Computed values

HISS gives an O vacancy in amorphous In-Ga-Sn-Zn oxide (In:Ga:Sn:Zn = 2:1:1:2) (Fermi level at the conduction band edge, relative to ½O2) (remark: a learned potential made the glass; not checked against measurements; some of its traps are shallow in r2SCAN, and may ionise in a larger cell) a standard deviation of the defect formation energy across sites (q = 0) of 0.47 eV.